Sc3Au2CuZn3 (space group P31m) by BLYP -> density of states N(E) averaged over approximately E_F ± 0.4 eV 0.707 states/eV per atom
Ag3SnSb (space group #11) by vdW-DF2 -> density of states N(E) averaged over approximately E_F ± 0.4 eV 0.454 states/eV per atom
Y2Pt8P (space group Cm), neutral Y-on-Pt antisite (site 2 of 5), 33-atom cell by HSE06 -> density of states N(E) averaged over approximately E_F ± 0.4 eV 0.383 states/eV per atom
Sc4As3S (space group #65), neutral S-on-As antisite defect (site 1 of 2), 32 atoms per supercell by r2SCAN+SOC -> density of states N(E) averaged over approximately E_F ± 0.4 eV 0.294 states/eV per atom
Ta4NbMo3 (space group #47) by LDA -> density of states N(E) averaged over approximately E_F ± 0.4 eV 0.935 states/eV per atom
rhombohedral elemental antimony, Au on a lattice site, Au doping level: 6.25% by TM -> density of states N(E) averaged over approximately E_F ± 0.4 eV 0.407 states/eV per atom
ZrTi2PdO (space group #140), C-for-O substitution, site fraction 1/6 by HISS -> density of states N(E) averaged over approximately E_F ± 0.4 eV 0.552 states/eV per atom
BaAg2Sn3 (space group #191) by vdW-DF3-opt1 -> density of states N(E) averaged over approximately E_F ± 0.4 eV 0.405 states/eV per atom
Hf2TiMo3N6 (space group #1), neutral Hf vacancy (site 1 of 2), 36 atoms per supercell by optPBE-vdW -> density of states N(E) averaged over approximately E_F ± 0.4 eV 0.344 states/eV per atom
La3FeAl3Si2 (space group #157) by optB86b-vdW -> density of states N(E) averaged over approximately E_F ± 0.4 eV 0.593 states/eV per atom
Fe5Sn (space group P2/m) by PBEsol -> density of states N(E) averaged over approximately E_F ± 0.4 eV 0.882 states/eV per atom, spin polarization near the Fermi level 1.16 %, largest local spin magnetic moment μ_spin 2.433 μ_B
Ta2PdS6 (space group #12), W-for-Ta substitution, site fraction 1/6 by vdW-DF-cx -> density of states N(E) averaged over approximately E_F ± 0.4 eV 0.174 states/eV per atom